G0W0@ωB97X-D3(BJ)//ωB97X-D3(BJ) run on gaseous CF2ClCF2Cl, name: 1,2-dichlorotetrafluoroethane (remark: not checked against measurements) finished: binding energy of the occupied level numbered 15 from the HOMO, degenerate sets counted once = 20.9 eV, binding energy of the occupied level numbered 16 from the HOMO, degenerate sets counted once = 21.1 eV, binding energy of the occupied level numbered 17 from the HOMO, degenerate sets counted once = 22.7 eV, binding energy of the occupied level numbered 18 from the HOMO, degenerate sets counted once = 24.6 eV, binding energy of the occupied level numbered 19 from the HOMO, degenerate sets counted once = 27.3 eV, binding energy of the occupied level numbered 20 from the HOMO, degenerate sets counted once = 27.7 eV